crystal	symmetry	system	theory	remark	formation energy E_f [eV]
zinc-blende InAs	F-43m	neutral In-on-As antisite, 32-atom cell, As-rich	DFT (PBEsol)	-	2.6
GeN₄Si₂	Cc	V_Ge⁰, pure-element reservoirs, 28-atom supercell	DFT-LDA	doubtful: it includes the strain energy of another functional's geometry	8.7
O₅Ta₂	Pbam	V_O⁰ (site 2 of 3), O-rich limit, 28-atom supercell	DFT (PBE)	-	5.9
Al₃Ga₂InN₆	Pm	Gaᵢ⁰, pure-element reservoirs, 24-atom supercell	r2SCAN meta-GGA	-	8.3
Si4C3Ge	Pmm2	neutral Cu interstitial, 32-atom cell, from the pure elements	DFT-LDA	doubtful: it includes the strain energy of another functional's geometry	2.4
Zr3GeO8	I-42m	neutral Zr vacancy (4-fold site), 24-atom cell, from the pure elements	DFT (PBEsol)	-	16.8
ZrTi3Si8	C222	neutral Ti vacancy (10-fold site), 36-atom cell, from the pure elements	DFT (PBEsol)	-	4.1
Cu2CdO4	I41/amd	neutral Cu vacancy, 28-atom cell, from the pure elements	SevenNet-0 (machine-learned potential)	-	3.8
CrCuO₂	C2/m	V_Cu⁰, pure-element reservoirs, 32-atom supercell	DFT (PBEsol)	-	0.6
Se₃TeW₂	P-1	V_Te⁰, pure-element reservoirs, 24-atom supercell	PET-OMAD-S (machine-learned potential)	doubtful: it includes the strain energy of another functional's geometry	2.5
HSi₃	-	V_Si⁰ (site 2 of 3) in a sheet, Si-rich limit, 32-atom supercell	DFT-LDA	doubtful	2.7
Sb₂Se₂Te	-	Te_Sb⁰ (next to 3 Se and 3 Te) in a sheet, pure-element reservoirs, 35-atom supercell	PET-OMAD-S (machine-learned potential)	-	0.8
O₈Si₃Sn	Immm	V_O⁰ (site 2 of 3), pure-element reservoirs, 36-atom supercell	MACE-MPA-0 (machine-learned potential)	-	4.3
YAl2	Fd-3m	neutral Al vacancy, 48-atom cell, Y-rich	DFT (PBE)	-	1.3
Nb₃S₄Se₄Ta	P3m1	V_Nb⁰ (site 1 of 3), pure-element reservoirs, 36-atom supercell	r2SCAN+D3(BJ)	-	5.5
Cd₃HgS₃Se	P3m1	V_Cd⁰ (site 1 of 3), pure-element reservoirs, 32-atom supercell	PET-OMat-S (machine-learned potential)	-	3.7
AlCdInO₄	R3m	V_Cd⁰, pure-element reservoirs, 28-atom supercell	MACE-MPA-0 (machine-learned potential)	-	4.0
CaGa₂Sb₂	R-3m	V_Ga⁰, pure-element reservoirs, 35-atom supercell	revPBE	-	1.5
AgCuIn₂S₄	P-4m2	In_Cu⁰, pure-element reservoirs, 32-atom supercell	PET-MAD-S 1.6 (machine-learned potential)	-	1.4
Al₃InN₆Sc₂	Amm2	V_N⁰ (site 5 of 6), pure-element reservoirs, 24-atom supercell	DFT (PBE)	-	2.5
Ga₃N₈V₃	Pm	Vac_N⁰ (site 5 of 8), pure-element reservoirs, 28-atom supercell	PET-OMat-S+D3(BJ) (machine-learned potential)	-	1.9
GaN₃ScY	P3m1	Nᵢ⁰, -3% biaxial (0001) strain, 24-atom supercell, elemental reference states	r2SCAN+rVV10	doubtful: it includes the strain energy of another functional's geometry	3.5
PtRh	R-3m	V_Rh⁰, Rh-rich limit, 32-atom supercell	DFT (PBEsol)	-	1.5
Ga2AlAs3	Imm2	neutral As-on-Ga antisite, 30-atom cell, from the pure elements	PET-OMAD-S (machine-learned potential)	-	1.9